Simulation summary

Q: What does rev-vdW-DF2 give for the band of the bend of SiH bonded to three Si (4 modes per cell) at the reacting site before the step N-H* + MoO2Cl2 → N-MoO2Cl* + HCl on Si(100)-(2×1), with one NH2 and one H on each dimer, and every NH2 on the same side of the row (1.2 nm² cell)?
A: The intensity-weighted centroid of the harmonic frequencies is 590 cm^-1.

Task: estimate the r²SCAN result for C on Si's site next to P on Si's site in alpha-quartz SiO2 (space group P3221) (charge +1, C1 symmetry, local vibrational mode: the 4th highest of 4, in a phonon gap) (remark: its lab check passed, but had no case like this).
Answer: wave number within the harmonic approximation 1008 cm^-1 and harmonic wavenumber after ¹⁶O → ¹⁸O isotopic substitution of one oxygen atom 1.57 Å from the defect's phosphorus 980 cm^-1